Calculated properties

formula  symmetry  method  K0 [GPa]
monoclinic Fe4RhIr  No. 12  r²SCAN  211
SrCaCuSi3  Fmmm  r²SCAN  70
orthorhombic TaWSi  No. 62  r²SCAN  253
Fe5Ni6Ga  Immm  r²SCAN  185
orthorhombic Sr4CuAu3  No. 25  r²SCAN  39
orthorhombic Fe5B6  No. 65  r²SCAN  237
orthorhombic YVPt2Sn2  No. 31  r²SCAN  125
rhombohedral Y8GeSb3Te4  No. 166  r²SCAN+rVV10  66
cubic LaCu13  No. 226  r²SCAN  131
Mg2InGa8  P4/mmm  r²SCAN  54
rhombohedral CaMg2Zn9  No. 166  r²SCAN  75
TmNiAl  P-62m  r²SCAN  106
trigonal Sr3Ir2H12  No. 164  r²SCAN  44
tetragonal Y2MgNi2  No. 127  r²SCAN  74
La4Al6O15  C2/c  r²SCAN  87
orthorhombic IOF3 (iodosyl trifluoride)  No. 19  r²SCAN+rVV10  18